Simulation summary

We ran r²SCAN+rVV10 on the reaction AlCH3(g) → AlCH3* (adsorption of a growth species) on clean GaN(11-20) (1.14 nm² cell) and found that its change in the cell's outward dipole (with the molecule adsorbed, from the slab before adsorption) is 0.35 e Å.
We ran r²SCAN+rVV10 on the etch step (*N)2(*NH)Hf(NH2) + HF(g) + H2O(g) → (*N)2(*NH)HfF + H2O(g) + NH3(g) (HF replacing NH2, with H2O as the proton's relay; Hf in place of the reacting Si atom; the site also has a dative bond to *NH) on β-Si3N4(0001) (NH2: 6.0 nm⁻², NH: 6.0 nm⁻²) (cell area 1.50 nm²) and found that its change in the cell's outward dipole (after the step, with any gaseous product gone, from the surface before the step) is -0.21 e Å.
We ran r²SCAN+rVV10 on the etch step (*Si)2SiF2 + H2O(g) → (*Si)SiF2(OH) + *SiH (H2O breaking the Si-Si back bond; once the site has reacted with 1 F2) on Si(111), with one F on each top Si atom (1.15 nm² cell) (remark: an adsorbed atom starts beneath the surface; the saddle covers only a later part of the step) and found that its change in the cell's outward dipole (at the transition state, from the surface before the step) is 0.45 e Å, its Hirshfeld charge of the reacting O atom (at the transition state) is -0.11 e and its Hirshfeld charge of the reacting H atom (at the transition state) is 0.15 e.
When the etch step (*Ge)GeF3 + HF(g) + H2O(g) → *GeH + GeF4(g) + H2O(g) (HF breaking the last Ge-Ge back bond, with H2O as the proton's relay; once the site has reacted with 2 HF) on Ge(100)(2×1) with two H atoms per dimer (one on each Ge) (cell area 1.28 nm²) is calculated with r²SCAN+rVV10 (remark: may include the relief of strain in an etched pit), the change in the cell's outward dipole (after the step, with any gaseous product gone, from the surface before the step) is 0.38 e Å.
We ran r²SCAN+rVV10 on the etch step (*O)3Si(NH2) + HCl(g) → (*O)2SiCl(NH2) + *OH (HCl breaking the Si-O back bond) on single-silanol-terminated (101) surface of α-cristobalite SiO2 with a hydroxyl density of 4.9 nm⁻² (cell area 1.63 nm²) and found that its change in the cell's outward dipole (with the products adsorbed, from the surface before the step) is -0.12 e Å.
When the etch step (*Ge)2(*GeH)SiH + H(g) → (*Ge)(*GeH)SiH2 + *Ge• (H• breaking the Si-Ge back bond, from the Si side) on dimerized Si0.5Ge0.5(100)-(2×1) with all dimer atoms singly capped by hydrogen (at a site with one Si that starts bonded to H at 1.49, Ge at 2.38, Ge at 2.39 and Ge at 2.45 Å, whose 2.39 Å bond breaks, 1.22 nm² cell) is calculated with r²SCAN+rVV10 (remark: one random arrangement of the alloy), the change in the cell's outward dipole (with the products adsorbed, from the surface before the step) is -0.04 e Å.
When the etch step PF3(g) → F (on 2 Mg) + PF2 (on 2 Mg and 1 O) (PF3 breaking its P-F bond) on bare MgO(100) (1.41 nm² cell) is calculated with r²SCAN+rVV10 (remark: the product is barely a minimum), the change in the cell's outward dipole (with the products adsorbed, from the surface before the step) is -0.45 e Å.
We ran r²SCAN+rVV10 on the etch step Cl2(g) → Cl (held as an anion, near the surface but with no covalent bond to it) + Cl (on 3 Mo) (Cl2 breaking its Cl-Cl bond) on monolayer MoS2, with one top S in 16 missing (1.40 nm² cell) and found that its change in the cell's outward dipole (with the products adsorbed, from the surface before the step) is -0.73 e Å.